r2SCAN run on BiSn5Rh6 (11-22) surface (space group P31m, No. 157) finished: surface formation energy = 1.39 J/m²